Formula  Space group  Case  Method  net magnetization [μB per atom]
tetragonal Ba2SrFeO6  No. 87  (100) surface, slab thickness = 8.8 Å  HSEsol  0.40